DFT results

1. indium vanadate-V, tellurium-for-indium substitution (Te_In), 1 in 4: DFT-PBEsol theoretical width of the largest electronic gap close to EF 1.261 eV, theoretical energy separation between the highest filled and lowest empty states 0.047 eV
2. BaCdPBr (R3m): rev-vdW-DF2 cell parameter a 4.428 angstrom, c 21.65 angstrom, crystallographic density Dx 4.888 g/cm^3, average nearest-neighbor distance 2.929 angstrom, mean Br–neighbor distance (3 nearest neighbors) 3.218 angstrom